Cs<sub>2</sub>LiCuTe<sub>2</sub> in Ibam was studied in HSE06, where its computed band gap equals 2.11 eV.
Ru4Zn2Si3 in P4/mmm was studied in r2SCAN, where its modulus of elasticity in shear equals 84 GPa and its elastic modulus (E) equals 223 GPa.
F<sub>O</sub> in Na<sub>6</sub>MgScAl<sub>3</sub>SnO<sub>12</sub> in C2 was studied in the study of a defect (r²SCAN, against HSE06's band edges, with one trapped carrier's self-interaction removed), where its formation energy of the defect with the Fermi level at mid-gap, under growth conditions that favour it equals 0.54 eV.
Within HSEsol, Tl<sub>2</sub>ZrO<sub>3</sub> in Cmcm is found to have a computed minimum direct energy gap of 3.25 eV, a computed E<sub>gap</sub> with SO coupling of 2.63 eV, a density of 8.29 g/cm3 and an energy relative to competing phases of 169 meV per atom.
Within r²SCAN+U, CuRu<sub>2</sub>O<sub>6</sub> in P-1 is found to have a modulus of elasticity in shear of 26 GPa and an elastic modulus (E) of 73 GPa.
SnGeTeSe in Pmc21 was studied in optB86b-vdW, where its density equals 6.03 g/cm3 and its energy relative to competing phases equals 21 meV per atom.
Within r²SCAN+rVV10, Li<sub>4</sub>CdGe<sub>2</sub>TeS<sub>6</sub> in Cc is found to have a magnetization M of 0.00 μB/atom.
Within r2SCAN, K<sub>2</sub>Cu<sub>2</sub>SnO<sub>4</sub> in C2/c is found to have a computed band gap of 1.92 eV.
Within r²SCANh, Si<sub>16</sub>C<sub>15</sub>O in Pm is found to have a ΔH<sub>f</sub> of -0.29 eV per atom.
Within r2SCAN, V<sub>4</sub>Mo<sub>2</sub>N<sub>7</sub> in P6<sub>3</sub>mc is found to have a density of 6.99 g/cm3, an energy relative to competing phases of 68 meV per atom, an atomization energy per atom of 5.85 eV per atom and a N(E<sub>F</sub>) of 0.22 per eV per atom.
the AgZn<sub>7</sub>Ta<sub>16</sub>O<sub>48</sub> (100) surface in Cm was studied in r2SCAN (remark: may be polar), where its E<sub>surf</sub> equals 1.12 J m⁻².
Ca<sub>3</sub>Mg<sub>2</sub>As<sub>2</sub>Te<sub>2</sub> in R-3m was studied in diffusion Monte Carlo on cohesion (with LDA's fixed nodes), where its cohesive energy E<sub>coh</sub> from diffusion quantum Monte Carlo equals 3.69 eV per atom.
KBiS<sub>2</sub> in Fd-3m was studied in G0W0@r²SCAN (with r²SCAN's spin-orbit coupling added), where its computed direct QP gap (G₀W₀+SOC) equals 2.08 eV and its computed G0W0+SOC direct–fundamental gap difference equals 0.22 eV.
Se<sub>8</sub>S in C2 was studied in r2SCAN, where its mean atomic volume equals 29.1 Å³/atom.
The (001) surface of Pt6Cu5As in Immm was studied in r2SCAN, where its E<sub>surf</sub> equals 1.70 J m⁻².
Within r²SCAN+rVV10, CsMgAlTe<sub>3</sub> in C2/c is found to have a ΔH<sub>f</sub> of -1.01 eV per atom.